Simulation summary

entrance-channel complex of the gas-phase RuCl2(CO)3 + Al(CH3)3 → Ru(CH3)Cl(CO)3 + Al(CH3)2Cl exchange reaction, singlet spin state
functional: ωB97X-D3(BJ)
ruthenium–chlorine distance for the bond that the reaction cleaves: 2.34 angstrom
Mayer bond order for the ruthenium–chlorine bond that undergoes cleavage in the reaction: 0.78
aluminum–carbon distance for the bond that the reaction cleaves: 1.98 angstrom
Mayer bond order for the aluminum–carbon bond that undergoes cleavage in the reaction: 1.01
Ru–C distance (bond formed in the reaction): 4.02 angstrom
Ru–C Mayer BO (bond made in the reaction): 0.00

amorphous In-Ga-Zn oxide (In:Ga:Zn = 2:1:3), O atom (neighbours Ga at 1.92 Å (which has 4 O), In at 2.19 Å (6 O), In at 2.21 Å (5 O), In at 2.43 Å (6 O); 2.69 Å from the defect) at an O vacancy (charge +2; the missing O was bonded to 3 In and 1 Zn; nearest metals In at 2.2 Å, Zn at 2.4 Å, In at 2.4 Å, In at 2.5 Å and Zn at 2.8 Å)
functional: LAK with a full core hole on r²SCAN geometries
remark: such values missed their lab check; a learned potential made the glass
ΔE_onset (O K-edge XAS, relative to the same atom without the defect): -0.04 eV
O K-edge XANES centroid shift (same atom, with defect minus without): -0.46 eV

beta-Ga2O3 in #12, Re-for-Ga substitution (Re(Ga)), Ga site, CN = 6 (O), d_avg = 2.00 Å, M = 2 μB (q = +2), 3 μB (q = +1)
functional: DFT (r2SCAN)
remark: such values missed their lab check
photoluminescence linewidth at 0 K for recombination of a conduction-band electron with the defect in charge state +2: 0.55 eV

C2H4 on the Si-terminated PtSi(011) surface (axes b < a < c) with a precoverage of 15.8 Si per nm², cell cross-section 1.58 nm^2
functional: rev-vdW-DF2
remark: the surface itself rearranges; the layer rearranges into a higher form than its reference, and a lower one may exist; the search may have missed a lower arrangement of the layer
net charge of the adsorbed species by Bader analysis: -1.23 e
Δφ on adsorption: -0.25 eV
maximum harmonic vibrational wavenumber of the adsorbate: 2978 1/cm

amorphous In-Ga-Zn oxide (In:Ga:Zn = 1:3:6), Zn atom (bonded to 4 O at 1.92 to 2.06 Å), defect-free, quenched sample 5
functional: LAK on r²SCAN geometries
remark: such values missed their lab check; a learned potential made the glass; the sign means little, as η is near 1
⁶⁷Zn C_Q: 14.9 MHz

Sr-Sn codoped zincblende AlN with 12.5% and 12.5% of the cations replaced, respectively, σ = 0, single SQS configuration, Al36Sr6Sn6N48
functional: r²SCAN+rVV10
remark: not checked against measurements
total energy relative to the wurtzite structure: 41.1 meV per formula unit

silicon oxidation by aqueous H2O2 in the cluster approximation (Si-Si bond of Si(OH)3-Si(SiH3)3), explicit solvation by 3 extra H2O, etchant conc. 1 M, nonconcerted oxidation, alternate mechanism to the lowest found
functional: LC-ωPBE-D3(BJ)/SMD//B3LYP-D4
remark: this method missed its lab check
Gibbs free energy barrier at 25 °C (largest rise from the reactants or any preceding minimum): 117.7 kJ/mol

the reaction W((CH3)3CN)2(N(CH3)2)2* → W((CH3)3CN)(N(CH3)2)2* + (CH3)3CN* on W(110)
functional: optB88-vdW//rev-vdW-DF2
remark: the same calculation in rev-vdW-DF2 missed its lab check
ETS − EIS, with the adsorbed reactant as initial state: 0.50 eV
apparent activation energy relative to the gas-phase reactant: -4.12 eV

TaI4–I bond-breaking step TaI5* → TaI4* + I* on Al-terminated Al3Ta(110) with 5.0 C2H5 nm⁻² preadsorbed, cell cross-section 1.4 nm^2
functional: rev-vdW-DF2
remark: the layer rearranges into a higher form than its reference, and a lower one may exist
tantalum-iodine distance in the activated complex (bond being broken): 3.50 angstrom
ν‡ (magnitude of the imaginary frequency, fixed slab): 27 1/cm
net adsorbate charge at the transition state from Bader analysis: -0.38 e
ZPE correction to Ea,fwd: -0.01 eV

fluorinated bixbyite In2O3(111) with 3.4 F/nm², ligand transfer F* + HI → I* + HF, which hands I to a top In atom (originally bonded to 3 O and 3 F), 1.78 nm^2 surface supercell
functional: HSE06-D3(BJ)//r²SCAN+rVV10
remark: not checked against measurements; the reagent may bind far more strongly at the surface's O
adsorption energy before reaction (negative if bound): -0.36 eV

orthorhombic Hf0.5Zr0.5O2(100) on amorphous Al2O3, Al atom (bonded to 5 O at 1.79 to 1.90 Å; 2.3 Å from the defect's centre; 0.8 Å into the amorphous Al2O3 from the interface) at an O vacancy (charge -1; spin moment 1 μB; at the interface) in a stack
functional: r²SCAN ΔSCF on HSE06 geometries
remark: atoms' shifts narrowly missed their lab check; one small model of the interface; the alloy is an ordered stand-in; the mean of any spin-split line; the frozen core made Al's shifts 12% off in test molecules
XPS binding-energy shift of Al 2p from the same atom's defect-free value: -0.29 eV

bare bixbyite Y2O3(111), recoil ejection of O from the surface, kick along the outward normal to the O atom, which has 4 O-Y bonds to the surface and lies 1.36 Å below the highest atom, 1.94 nm² cell at 0 K, one trajectory after a recoil of 11.09 eV
functional: r²SCAN molecular dynamics
normal kinetic energy of the O atom at 4.7 fs: 10.64 eV
normal kinetic energy of the O atom at 9.56 fs: 9.45 eV
normal kinetic energy of the O atom at 13.92 fs: 7.88 eV
normal kinetic energy of the O atom at 19.81 fs: 5.73 eV
normal kinetic energy of the O atom at 26.75 fs: 4.07 eV
normal kinetic energy of the O atom at 33.46 fs: 3.12 eV

the gas-phase ligand exchange RuH3(O)F + SiH4 → RuH4(O) + SiH3F
functional: ωB97M-V//ωB97X-D3(BJ)
remark: not checked against measurements; a species has a lower, rearranged form
molar reaction enthalpy ΔrH at T = 298 K: -143.9 kJ/mol
Gibbs free energy of the products relative to the reactants at 100 °C and 1 bar: -143.9 kJ/mol
Gibbs free energy of the products relative to the reactants at 200 °C and 1 bar: -143.8 kJ/mol
Gibbs free energy of the products relative to the reactants at 300 °C and 1 bar: -143.7 kJ/mol
Gibbs free energy of the products relative to the reactants at 400 °C and 1 bar: -143.6 kJ/mol

m-ZrO2, Ag-for-Zr substitution (Ag(Zr)), M_tot = 1 μ_B at q = +2, M_tot = 0 μ_B at q = +1, metastable state at q = +1
functional: DD-r²SCAN
remark: the same atoms are lower as another defect; from an extrapolated curve; such values missed their lab check
E(q = +2, Req of q = +1) − E(q = +2, Req of q = +2): 1.11 eV
SHR in charge state +2, from the geometry of charge state +1: 27

gaseous FeO2, name: iron dioxide
functional: binary-encounter-Bethe (BEB) theory on G0W0 levels//ωB97X-D3(BJ)
remark: not checked against measurements; a ground state's spin is unsure
ionization rate constant Kiz for Maxwellian electrons at Te = 2 eV: 1.1e-16 m³/s
ionization rate constant Kiz for Maxwellian electrons at Te = 3 eV: 1e-15 m³/s
ionization rate constant Kiz for Maxwellian electrons at Te = 5 eV: 7.4e-15 m³/s
ionization rate constant Kiz for Maxwellian electrons at Te = 10 eV: 4.1e-14 m³/s

alpha-quartz SiO2(0001) carrying 9.7 geminal silanols per square nanometre, band of the symmetric Si-O stretch of OH bonded to Si (2 modes per cell) at the reacting site before the step O-H* + HfCl4 → O-HfCl3* + HCl, supercell cross-section 1.4 nm²
functional: r²SCAN+rVV10
mean bond length ⟨r⟩ of the stretching bonds: 1.632 angstrom
Cartesian interatomic force constant along the bond: 25.4 eV/Å²

TiN(111), with a full layer of NH in the places of the next N, Al atom (in AlCl2; bonded to 2 Cl, and to 2 N of the surface) of the adsorbed product of the step N-H* + AlCl3 → N-AlCl2* + HCl, coverage 1.08 per nm²
functional: PBEsol ΔSCF on r²SCAN+rVV10 geometries
remark: its lab check passed, but had no case like this; an idealized termination; its calibration, in a metal, may not carry over; the product may have lower forms
Al 2p3/2 core-level binding energy (CLBE, Fermi-level reference, aligned to one measured peak): 74.04 eV

indium gallium oxide (amorphous, 1 In per 5 Ga), O atom (bonded to 3 Ga; 3.24 Å from the defect) at an O vacancy (charge 0; the missing O was bonded to 1 In and 2 Ga; nearest metals Ga at 1.5 Å, In at 1.8 Å, Ga at 2.3 Å, Ga at 3.2 Å and Ga at 3.4 Å)
functional: LAK on r²SCAN geometries
remark: such values missed their lab check; a learned potential made the glass
C_Q(¹⁷O): 4.42 MHz

amorphous In-Ga-Zn oxide (In:Ga:Zn = 5:1:6), In atom (bonded to 6 O; 3.83 Å from the defect) at interstitial H (charge -1; as H on metal; nearest metals Zn at 1.7 Å, In at 1.9 Å, Zn at 2.2 Å, Zn at 3.3 Å and In at 3.5 Å)
functional: HSE06 on r²SCAN geometries
remark: such values missed their lab check, which had only other elements; a learned potential made the glass; usually not the lowest form at this charge
quadrupole coupling constant C_Q of ¹¹⁵In: -215 MHz

Si(111), with one H on each top Si atom, after 5.2 exchanges per nm² of H for Cl, one impact of a neutral 25 eV Ar atom, incident along the normal, on a line that passes 1.16 Å from Cl 2.0 Å above the top and 1.16 Å from Si 0.1 Å below the top, slab at 0 K, depths below the host's highest atom, negative above it
functional: r²SCAN molecular dynamics
remark: one trajectory, not a mean
increase in potential energy at t = 335.7 fs: 9.47 eV
increase in potential energy at t = 376 fs: 9.35 eV

zinc-blende GaP in F-43m, O on P's site next to O on P's site, charge +2, C2v symmetry, local vibrational mode: the 5th highest of 6 found about its light atoms, shared by the defect's O and O, in a phonon gap
functional: DFT (r2SCAN)
fraction of the mode's kinetic energy on one of the two O atoms of the defect: 0.35
mode kinetic energy fraction on the second of the defect's two O atoms: 0.35
largest single-atom fractional contribution to the mode kinetic energy among the 4 Ga neighbors 2.03 Å away from the O of the defect: 0.03
kinetic energy fraction of the mode localized on the 2nd largest contributor of the 4 Ga neighbors at 2.03 Å from the defect O: 0.03
3rd highest kinetic energy distribution (KED) fraction among the 4 gallium atoms 2.03 Å from the defect's oxygen: 0.03
4th highest kinetic energy distribution (KED) fraction among the 4 gallium atoms 2.03 Å from the defect's oxygen: 0.03

HfO2/SiO2 on strained Si0.75Ge0.25(001) with the in-plane lattice constant of Si, interstitial H (charge +1; 1.4 Å into the amorphous SiO2 from the Si0.75Ge0.25/SiO2 interface at the channel's lower face; nearest its centre are H at 0.0 Å, Si at 1.5 Å and H at 2.4 Å) in a stack
functional: PBEsol on HSE06 geometries
remark: atoms' shifts narrowly missed their lab check; one small model of the interface; the alloy is an ordered stand-in; not converged with the cell's size
change in initial-state Si 2p binding energy caused by the defect at one atom 1.5 Å from its centre: 0.15 eV
change in initial-state O 1s binding energy caused by the defect at one atom 2.6 Å from its centre: 0.34 eV
change in initial-state O 1s binding energy caused by the defect at one atom 2.9 Å from its centre: 0.09 eV
change in initial-state O 1s binding energy caused by the defect at one atom 3.1 Å from its centre: -0.05 eV
change in initial-state Ge 2p binding energy caused by the defect at one atom 3.2 Å from its centre: 0.22 eV
change in initial-state O 1s binding energy caused by the defect at one atom 3.2 Å from its centre: 0.05 eV

Al(CH3)3* + Ti(CH3)Cl3* -> Al(CH3)3Cl* + Ti(CH3)Cl2* on Al-terminated Al3Ti (110)
functional: r²SCAN+rVV10//rev-vdW-DF2
remark: this method puts whole depositions too far uphill; may include the slab's own magnetism
ΔE of reaction with adsorbates at infinite separation: 0.67 eV

O2 adsorbate on Ru(10-15) precovered with acetylacetonate (acac) at an areal density of 1.8 nm⁻², 1.69 nm² cell, acac: acetylacetonate
functional: optB88-vdW//rev-vdW-DF2
remark: the same calculation in rev-vdW-DF2 missed its lab check on clean surfaces; an adsorbed state may be short-lived; only a state on top of the layer, and a chemisorbed one may have been missed; it may split as it lands
E_ads (negative if bound): -0.18 eV